Relaxed structures from a DFT study of a regular O atom near the interface of amorphous Al2O3 on SnO(001)

They can include metastable forms and reference structures, such as a clean host or a free molecule. Learned potentials proposed many of the starting structures, and made any amorphous part.

A reaction's end (Al50HO123Sn48, charge +1), relaxed in HSE06+D3(BJ):
222
Lattice="10.7281 0 0 0 10.7281 0 0 0 28.4067" pbc="T T T"
Sn 7.098 1.943 1.714
Sn 4.541 4.615 1.698
Sn 9.95 4.714 1.687
Sn 7.157 7.348 1.687
Sn 9.696 10.103 1.711
Sn 1.748 2.034 1.75
Sn 1.814 7.459 1.868
Sn 4.288 9.996 1.898
O 8.555 3.338 2.732
O 3.231 6.048 2.793
O 8.607 6.024 2.825
O 5.698 8.615 2.831
O 5.65 0.566 2.874
O 0.302 0.745 2.854
O 5.873 3.246 2.945
O 3.193 3.349 2.919
O 5.922 5.933 2.851
O 0.573 6.122 2.913
O 8.394 8.707 2.905
O 0.343 8.801 2.856
O 2.967 0.669 2.984
O 8.326 0.675 2.982
O 0.498 3.427 2.97
O 3.024 8.699 3.149
Sn 9.774 2.053 4.017
Sn 7.253 4.636 3.971
Sn 1.872 4.71 4.04
Sn 4.518 7.268 4.049
Sn 9.812 7.392 4.01
Sn 7.048 10.005 4.04
Sn 4.443 1.986 4.069
Sn 1.609 10.114 4.102
Sn 1.774 1.94 6.523
Sn 7.136 1.904 6.515
Sn 4.571 4.58 6.517
Sn 9.935 4.618 6.508
Sn 1.831 7.305 6.517
Sn 7.195 7.272 6.513
Sn 4.391 9.943 6.522
Sn 9.751 9.978 6.52
O 5.718 0.541 7.631
O 0.358 0.603 7.627
O 3.2 3.254 7.636
O 8.566 3.256 7.593
O 3.248 5.938 7.619
O 8.611 5.942 7.641
O 5.769 8.591 7.614
O 0.399 8.65 7.614
O 3.033 0.573 7.681
O 8.398 0.578 7.711
O 5.883 3.226 7.726
O 0.511 3.285 7.72
O 5.934 5.908 7.679
O 0.573 5.968 7.684
O 8.453 8.618 7.717
O 3.093 8.615 7.752
Sn 4.461 1.891 8.796
Sn 9.82 1.924 8.783
Sn 1.893 4.61 8.789
Sn 7.26 4.579 8.785
Sn 4.519 7.255 8.791
Sn 9.88 7.286 8.792
Sn 7.074 9.943 8.797
Sn 1.713 9.969 8.794
Sn 1.804 1.808 11.235
Sn 9.973 4.458 11.225
Sn 7.141 1.83 11.295
Sn 4.654 4.51 11.256
Sn 1.943 7.208 11.258
Sn 7.181 7.225 11.275
Sn 4.41 9.878 11.319
Sn 9.757 9.925 11.259
O 3.261 3.145 12.3
O 8.69 5.851 12.345
O 0.415 8.533 12.336
O 0.344 0.507 12.352
O 5.715 0.497 12.438
O 8.607 3.164 12.358
O 3.319 5.839 12.371
O 0.648 5.862 12.41
O 5.812 8.557 12.417
O 3.024 0.488 12.471
O 8.383 0.468 12.467
O 0.565 3.168 12.455
O 5.922 3.18 12.535
O 6.01 5.856 12.452
O 3.114 8.525 12.56
O 8.496 8.502 12.563
Sn 9.938 7.169 13.325
Sn 1.989 4.458 13.484
Sn 4.46 1.845 13.604
Sn 9.86 1.848 13.576
Sn 7.306 4.507 13.588
Sn 4.552 7.174 13.634
Sn 1.714 9.903 13.597
Sn 7.081 9.896 13.611
O 10.534 4.589 15.62
Al 10.46 6.546 15.85
O 1.564 6.288 16.049
Al 1.43 4.562 16.501
O 3.162 8.827 16.468
O 0.162 8.214 16.673
O 8.998 6.087 16.919
Al 1.943 7.74 16.939
O 2.635 3.525 17.063
Al 9.584 4.422 17.086
O 0.641 1.615 17.257
O 8.956 0.061 17.418
O 8.668 3.005 17.555
Al 9.924 9.28 17.644
Al 3.938 9.814 17.624
O 5.859 3.997 17.737
Al 9.771 1.599 17.783
Al 2.243 2.035 17.81
O 3.443 0.731 17.94
O 0.331 4.745 18.046
O 8.372 8.52 17.987
O 5.738 9.419 18.044
Al 7.42 10.178 18.274
Al 7.027 2.96 18.438
Al 8.402 6.823 18.39
O 4.433 6.682 18.512
O 1.789 7.133 18.644
O 6.809 1.197 18.838
O 6.817 6.607 18.966
Al 5.596 7.887 18.992
Al 5.775 5.113 19.069
O 3.139 9.348 19.143
O 0.025 9.498 19.22
Al 0.541 5.953 19.356
O 9.727 1.492 19.549
O 9.471 6.107 19.623
O 2.201 1.974 19.684
Al 3.273 6.175 19.695
Al 3.03 0.313 19.831
O 7.094 4.023 19.885
Al 1.704 8.567 19.961
O 7.962 10.054 20.039
O 1.91 5.054 20.204
Al 9.709 10.551 20.189
O 4.576 5.142 20.449
Al 6.378 0.816 20.555
O 4.551 0.63 20.701
O 0.582 7.315 20.746
O 5.762 8.432 20.703
Al 2.115 3.347 20.807
O 3.035 7.407 21.01
H 9.757 8.319 21.029
Al 10.025 2.187 21.108
O 1.902 10.02 21.088
Al 9.27 6.31 21.414
O 6.22 2.289 21.537
O 8.932 8.099 21.495
Al 7.308 9.006 21.546
O 0.625 3.129 21.658
Al 7.198 3.844 21.673
O 10.084 0.51 21.769
O 3.548 3.196 21.82
O 8.864 3.212 21.877
Al 4.498 7.972 21.9
Al 4.573 1.82 22.036
O 7.736 5.66 21.958
Al 1.463 6.448 22.075
O 6.885 10.669 22.08
Al 4.307 4.868 22.24
O 10.572 5.555 22.363
O 4.958 6.519 22.711
Al 2.099 9.489 22.747
O 2.607 5.311 22.901
Al 10.15 3.891 23.036
O 3.86 9.237 22.956
O 5.92 4.322 23.079
O 6.913 8.218 23.082
Al 6.653 6.325 23.19
O 1.481 7.855 23.222
Al 10.49 0.579 23.524
Al 7.349 0.626 23.616
O 4.344 1.078 23.593
O 1.337 10.613 23.822
O 10.472 2.283 23.929
O 7.251 2.282 24.126
O 8.925 10.679 24.061
O 9.077 4.397 24.366
Al 4.63 9.973 24.387
Al 2.612 4.817 24.633
Al 5.803 3.346 24.722
O 3.933 3.65 24.696
O 6.387 10.389 24.8
O 7.103 6.622 24.861
Al 1.42 7.442 24.937
Al 6.904 8.434 24.895
Al 3.691 1.813 25.141
O 1.008 4.278 25.131
O 5.107 8.393 25.237
Al 8.341 2.977 25.449
O 2.852 6.424 25.409
O 10.645 6.705 25.447
Al 0.446 2.516 25.584
O 2.049 1.82 25.728
Al 10.043 5.021 25.723
O 3.567 10.61 25.655
O 1.403 8.903 25.809
Al 1.652 10.713 25.838
O 10.651 0.57 25.932
O 5.265 2.02 25.909
O 6.943 4.017 25.923
Al 9.061 10.58 25.863
O 8.447 8.851 25.981
Al 4.285 7.204 26.298
Al 6.292 0.722 26.431
O 7.995 1.166 26.38
Al 7.027 5.703 26.367
O 9.823 3.307 26.454
Al 9.568 7.545 26.653
O 8.743 5.969 26.846
O 5.504 6.214 26.983
O 3.391 8.231 27.427
Al 3.85 9.982 27.44
Al 1.568 8.666 27.615
O 5.508 10.462 27.564
O 2.087 10.389 27.693
O 10.644 8.139 27.861

A reaction's end (Al50HO123Sn48, charge +1), relaxed in HSE06+D3(BJ):
222
Lattice="10.7281 0 0 0 10.7281 0 0 0 28.4067" pbc="T T T"
Sn 7.101 1.948 1.723
Sn 4.546 4.626 1.707
Sn 9.952 4.718 1.692
Sn 7.157 7.355 1.695
Sn 9.696 10.11 1.717
Sn 1.755 2.044 1.757
Sn 1.82 7.469 1.872
Sn 4.292 10.007 1.908
O 8.56 3.342 2.744
O 8.61 6.028 2.832
O 3.236 6.058 2.804
O 5.7 8.624 2.845
O 5.654 0.575 2.89
O 0.305 0.751 2.856
O 3.2 3.361 2.93
O 5.925 5.942 2.865
O 0.577 6.131 2.917
O 8.396 8.713 2.914
O 0.343 8.809 2.861
O 2.969 0.682 2.998
O 8.33 0.679 2.994
O 5.877 3.256 2.955
O 0.503 3.434 2.979
O 3.025 8.71 3.163
Sn 9.779 2.058 4.023
Sn 7.258 4.643 3.979
Sn 1.875 4.72 4.045
Sn 9.815 7.398 4.013
Sn 4.447 1.997 4.079
Sn 4.519 7.278 4.06
Sn 7.051 10.011 4.05
Sn 1.609 10.123 4.108
Sn 1.78 1.948 6.527
Sn 7.142 1.903 6.519
Sn 4.572 4.59 6.522
Sn 9.936 4.617 6.512
Sn 1.824 7.313 6.522
Sn 7.189 7.271 6.518
Sn 4.388 9.952 6.527
Sn 9.749 9.976 6.524
O 5.722 0.545 7.639
O 0.361 0.606 7.623
O 3.207 3.267 7.646
O 8.572 3.251 7.602
O 8.606 5.935 7.645
O 3.243 5.951 7.623
O 5.761 8.595 7.619
O 0.39 8.653 7.628
O 3.036 0.586 7.693
O 8.401 0.573 7.721
O 5.889 3.23 7.726
O 0.517 3.288 7.729
O 5.929 5.913 7.696
O 0.568 5.971 7.69
O 8.445 8.612 7.724
O 3.084 8.628 7.757
Sn 4.466 1.9 8.801
Sn 9.826 1.921 8.786
Sn 1.893 4.619 8.793
Sn 7.262 4.578 8.789
Sn 4.511 7.264 8.796
Sn 9.873 7.282 8.797
Sn 7.071 9.941 8.801
Sn 1.709 9.977 8.798
Sn 1.811 1.814 11.236
Sn 9.972 4.447 11.224
Sn 7.151 1.817 11.29
Sn 4.653 4.52 11.253
Sn 1.921 7.222 11.266
Sn 7.162 7.218 11.278
Sn 4.399 9.887 11.321
Sn 9.754 9.912 11.265
O 0.35 0.505 12.336
O 3.272 3.165 12.31
O 8.674 5.827 12.341
O 5.721 0.496 12.438
O 8.618 3.142 12.359
O 0.633 5.862 12.416
O 3.305 5.857 12.366
O 0.386 8.53 12.373
O 5.788 8.558 12.416
O 8.387 0.445 12.477
O 3.03 0.508 12.486
O 0.577 3.167 12.459
O 5.933 3.179 12.512
O 5.995 5.857 12.471
O 3.091 8.543 12.566
O 8.466 8.474 12.575
Sn 9.911 7.148 13.335
Sn 1.991 4.468 13.476
Sn 9.869 1.837 13.577
Sn 4.472 1.855 13.605
Sn 7.304 4.493 13.582
Sn 4.535 7.182 13.635
Sn 1.707 9.918 13.609
Sn 7.069 9.887 13.61
O 10.5 4.52 15.579
Al 10.391 6.477 15.86
O 1.496 6.246 16.059
Al 1.406 4.502 16.442
O 3.055 8.779 16.463
O 0.068 8.167 16.686
O 8.933 5.948 16.924
O 2.517 3.353 16.96
Al 1.852 7.69 16.961
Al 9.593 4.286 17.053
O 0.5 1.435 17.378
O 8.784 10.64 17.422
O 8.636 2.927 17.602
Al 3.836 9.764 17.608
O 5.818 4.109 17.69
Al 9.946 9.269 17.725
Al 2.12 1.931 17.827
O 3.361 0.668 17.935
Al 9.639 1.448 17.936
O 0.321 4.673 18.007
O 5.676 9.421 17.971
Al 7.164 10.443 18.237
Al 6.963 3.065 18.406
O 8.599 8.278 18.393
Al 8.367 6.511 18.463
O 4.373 6.69 18.53
O 1.719 7.101 18.669
O 6.637 1.346 18.754
O 6.747 6.659 18.935
Al 5.686 5.189 19.048
Al 5.519 7.93 19.008
O 3.128 9.285 19.165
O 0.042 9.511 19.264
Al 0.524 5.848 19.359
H 8.61 8.413 19.374
O 9.524 1.238 19.669
O 2.184 1.928 19.693
O 9.487 5.972 19.674
Al 3.222 6.171 19.726
O 7.081 4.144 19.83
Al 3.022 0.27 19.854
O 7.612 10.153 19.942
Al 1.619 8.559 19.979
O 1.909 4.992 20.167
Al 6.4 0.839 20.544
O 4.553 5.169 20.467
Al 9.571 10.184 20.479
O 4.559 0.623 20.692
O 5.662 8.425 20.725
Al 2.087 3.303 20.81
O 0.516 7.265 20.78
Al 9.966 2.057 21.134
O 2.962 7.375 21.052
O 8.887 8.465 21.146
O 1.909 10.001 21.105
Al 9.427 6.647 21.385
O 6.217 2.352 21.46
Al 7.2 9.039 21.541
O 0.551 3.105 21.578
Al 7.234 3.932 21.613
O 3.535 3.198 21.818
O 10.081 0.432 21.882
O 8.829 3.184 21.853
O 7.86 5.833 21.921
Al 4.431 7.949 21.931
Al 4.595 1.838 22.007
Al 1.458 6.464 22.121
O 6.895 10.724 22.11
Al 4.322 4.872 22.259
O 10.576 5.614 22.406
O 4.981 6.529 22.736
Al 2.094 9.516 22.773
O 2.618 5.328 22.913
Al 10.097 3.933 22.958
O 6.001 4.368 23.03
O 3.851 9.243 22.981
O 6.944 8.265 23.098
Al 6.717 6.375 23.161
O 1.471 7.887 23.245
Al 7.368 0.646 23.649
Al 10.504 0.604 23.627
O 4.374 1.102 23.577
O 10.507 2.339 23.914
O 1.378 10.655 23.853
O 7.271 2.304 24.139
O 8.924 10.704 24.125
O 9.095 4.421 24.358
Al 4.648 10 24.39
O 3.982 3.699 24.645
Al 2.645 4.857 24.648
Al 5.846 3.382 24.7
O 6.395 10.422 24.83
O 7.128 6.656 24.856
Al 6.923 8.464 24.911
Al 1.435 7.475 24.959
Al 3.719 1.85 25.116
O 1.058 4.334 25.198
O 5.127 8.427 25.25
Al 8.366 3.014 25.448
O 2.878 6.467 25.417
O 10.656 6.747 25.46
Al 0.484 2.59 25.566
O 2.078 1.865 25.714
Al 10.065 5.057 25.711
O 3.592 10.649 25.657
Al 1.68 0.026 25.832
O 1.425 8.941 25.821
O 10.669 0.602 25.897
O 5.279 2.068 25.9
O 6.964 4.054 25.916
Al 9.065 10.613 25.912
O 8.454 8.88 26.023
Al 4.307 7.243 26.311
Al 6.298 0.771 26.444
O 8.005 1.204 26.421
O 9.845 3.34 26.448
Al 7.048 5.739 26.36
Al 9.581 7.574 26.673
O 8.76 5.997 26.854
O 5.529 6.252 26.991
O 3.411 8.274 27.439
Al 3.864 10.027 27.439
Al 1.586 8.711 27.621
O 5.51 10.528 27.592
O 2.103 10.436 27.694
O 10.664 8.178 27.875
